Calculated properties

HSE06 predicts that the iron–nitrogen complex (Fe_Ga–N_i) in wurtzite gallium nitride (charge -1, spin 3/2, about Cs symmetry, nucleus: N with 3 Ga at 1.91 Å and 1 Fe at 2.10 Å, 2.1 Å from the atom with the most spin) has an integrated p spin density inside the atomic PAW sphere of 0.031 electrons.
r2SCAN on HSE06 geometries predicts that the beryllium interstitial in silicon-I (charge +1, spin 1/2, about D3d symmetry, nucleus: Be with 6 Si at 2.29 to 2.30 Å, part of the defect and with the most spin) has a ⁹Be isotropic hyperfine interaction constant a of -20.4 MHz, a dipolar hyperfine coupling constant T of ⁹Be (A∥ = a_iso + 2T) of -3.86 MHz, a quadrupole interaction constant eQV_zz/h for ⁹Be of 0.25 MHz and a site spin magnetisation (Voronoi-cell integration) of 0.359 electrons.
PBEsol ΔSCF on r2SCAN+rVV10 geometries gives a C atom (bonded to 3 H and C; 0.9 Å above the adsorbate-free surface's top heavy atom) of intact adsorbed iPrOH on dried amorphous SiO2, with strained, exposed Si and 1.4 free OH per nm² (coverage 0.69 per nm²) (remark: not checked against measurements; one small patch, and a learned potential made the glass; the surface is metastable, as it has a lower form; at best metastable, as a reacted form is lower) a C 1s CLS referenced to C bonded to 3 H and C in the free iPrOH molecule, mean of 2 such atoms of 0.51 eV.
ωB97M-V with measured sublimation enthalpies predicts that the reaction Ni(acac)2(g) + 3/2 HCHO(g) → Ni(s) + 3 C2H2(g) + 11/2 CO(g) + 11/2 H2(g) (acac: acetylacetonate) (remark: this method missed its lab check) has a ΔH_298K for the reaction of 10.54 eV.
r²SCAN predicts that an In atom (bonded to 6 O; to 5 O without the defect; 2.76 Å from the defect) at interstitial H (charge -1; as a hydroxyl; nearest metals In at 2.6 Å, In at 2.8 Å, In at 2.8 Å, In at 2.8 Å and Ga at 2.8 Å) in amorphous In-Ga-O with In:Ga = 2:1 (remark: not checked against measurements; a learned potential made the glass; metals trap two of the electrons, and in HSE06 such forms are almost never as stable as charge +1; includes a lasting rearrangement of the glass; without the cell's charged background, about 0.2 eV higher per unit of positive charge; with the core hole its sign may differ) has an initial-state In 1s core-level binding energy shift relative to the In average in the defect-free film of -0.24 eV and an initial-state contribution to the In 1s binding energy shift, referenced to the same atom with no defect present of -0.37 eV.
r2SCAN+rVV10 gives the band of the bend of CH bonded to two C and O (mixed with the C-C stretch of CH3 bonded to C; the lower in wavenumber of 2 such; one mode per cell) at the reacting site after the step AlMe2(OiPr) → AlMe(OiPr)* + Me* on bare Mo(110) (1.1 nm² cell) (remark: not checked against measurements; the product may have lower forms) an IR band intensity per simulation cell (electric field along the surface normal) of 0.3 km/mol.
r2SCAN+rVV10 gives the 6-cation-layer unsupported (010) slab of polar Pmn2_1 HfO2 (hkl in the 3.4 × 5.1 × 3.8 Å cell setting, 1 H2O/26 Å² adsorbed on each face) (remark: not checked against measurements) a ⟨d_M–O⟩ for surface μ_2-O of 2.00 Å, an average net atomic charge (Bader) of surface oxygen with 2 cation neighbors of -1.26 e, a ⟨d_M–O⟩ for surface μ_4-O of 2.21 Å, an average net atomic charge (Bader) of surface oxygen with 4 cation neighbors of -1.34 e, an average M–OH bond length for surface OH coordinated to 2 cations of 2.17 Å and a ⟨q_Bader⟩ of μ_2-OH at the surface of -0.68 e.
r2SCAN+rVV10 predicts that the band of the wag of CH2 bonded to C and Ir (one mode per cell) at the reacting site after the step Ru(EtCp)2 → C14H17Ru* + H* (Ru(EtCp)2 dissociates at a C-H bond of an ethyl's CH3) on Ir(111) + 1/4 ML O (fcc hollows, 2×2) (1.0 nm² supercell) (remark: not checked against measurements; the product may have lower forms) has an IR band intensity per simulation cell (electric field along the surface normal) of 0.1 km/mol.
LAK on r2SCAN geometries predicts that a Zn atom (bonded to 4 O; 2.60 Å from the defect) at interstitial H (charge -1; as a hydroxyl; nearest metals Zn at 2.4 Å, Ga at 2.6 Å, Zn at 2.6 Å, Ga at 2.6 Å and Zn at 3.0 Å) in amorphous Ga-Zn oxide (Ga:Zn = 1:2) (remark: such values missed their lab check; a learned potential made the glass; metals trap two of the electrons, and in HSE06 such forms are almost never as stable as charge +1; the sign means little, as η is near 1) has a zinc-67 quadrupolar coupling C_Q of -10.3 MHz.
r2SCAN ΔSCF on HSE06 geometries predicts that a Ga atom (bonded to 4 O at 1.80 to 1.87 Å; 2.0 Å from the defect's centre; 5.2 Å into the amorphous InGa3Zn2O8 from the interface) at an O vacancy (charge +2; 6.5 Å into the amorphous InGa3Zn2O8 from the interface) in a stack of amorphous Al2O3 on an amorphous InGa3Zn2O8 substrate (remark: atoms' shifts narrowly missed their lab check; one small model of the interface; includes a wider rearrangement of the stack; atoms move off their sites) has a Ga 2p XPS peak shift toward higher binding energy from the average position inside the amorphous InGa3Zn2O8 before the defect is introduced of 0.91 eV.
HSE06 (partly with r2SCAN force constants) + T-matrix and Boltzmann transport predicts that Mg on C's site in 3C-SiC in F-43m (neutral, Mg relaxed off the site, like an interstitial beside a vacancy) (remark: the same calculation in r2SCAN missed its lab check; may not be converged in the phonon mesh; from a small supercell, whose images affect the defect strongly) has a lattice thermal conductivity at room temperature for a defect concentration of 1 × 10¹⁷ cm⁻³ of 538 W m⁻¹ K⁻¹, a κ_lat(300 K) at a defect concentration of 1×10¹⁸ cm⁻³ of 510 W m⁻¹ K⁻¹, a κ_ph (T = 300 K, n_def = 1 × 10¹⁹ cm⁻³) of 377 W m⁻¹ K⁻¹ and a 300 K lattice thermal conductivity at a defect density of 1E20 cm-3 of 185 W m⁻¹ K⁻¹.
rev-vdW-DF2 gives AlH(CH3)2(ads) on (Al,Rh)-terminated RhAl(110) with CH2CHCH2(ads) already present at 3.0 nm⁻² (1.01 nm² surface supercell) (remark: this method missed its lab check on clean surfaces) an E_ads (negative if bound) of -2.39 eV.
r2SCAN+rVV10 with PBEsol's Born charges and ε∞ predicts that Ruddlesden-Popper Sr4Ti3O10 with 2 Ca for Sr in 2 formula units (lowest arrangement found, stress-free, space group Pc, the ideal Ruddlesden-Popper cell's axes a ≤ b, single domain at 0 K and fixed strain) (remark: this method missed its lab check; the Ruddlesden-Popper cell can't hold tilts that may lower it; the cell is polar, so this may be a frozen ferroelectric's response) has a ΔD/(ε_0 ΔE) along b between E = ±1 MV/cm of 115, an induced polarisation along the b axis at 1 MV/cm, in the stiffer sense of 9.32 μC cm⁻², a W_st (1 MV/cm, E ∥ b, stiffer sense) of 4.11 J/cm³, an induced dipole moment per unit volume at 1 MV/cm along the dielectrically softer sense of b of 10.90 μC cm⁻² and an ESD at 1 MV/cm along b (softer bias polarity) of 5.10 J/cm³.
RPBE//rev-vdW-DF2 gives the reaction CH3NCH* → CH3N* + CH* on Si/Ti-terminated Ti5Si3(0001) (remark: the program warned about an electronic state) an intrinsic activation energy of the surface step, from the adsorbed reactant of 1.10 eV.
PBEsol gives the band of the bend of OH bonded to two Zr (mixed with the rock of CH3 bonded to Si; the lower in wavenumber of 2 such; 3 modes per cell) at the reacting site after the step O-H* + SiMe3(NMe2) → O-SiMe3* + HNMe2 on hydroxylated monoclinic ZrO2(001), with 7.5 bridging OH per nm² (1.1 nm² cell) (remark: not checked against measurements; the product may have lower forms; less sure, as it couples to atoms that were held; rough, from few k-points) an in-plane IR intensity per cell (x + y) of 340 km/mol.
DD-PBE0 on HSE06 geometries gives the nitrogen–vacancy complex (N_P–V_In) in zinc-blende indium phosphide in #216 (charge -2, spin 1/2, about Cs symmetry, nucleus: In with 4 P at 2.53 to 2.60 Å, 6.37 Å from the atom with the most spin, mean of 2 alike) (remark: the isotropic part lacks core polarization) a ¹¹⁵In isotropic hyperfine constant of 36.7 MHz and a ¹¹⁵In dipolar hyperfine coupling T (A∥ = A_iso + 2T) of 4.28 MHz.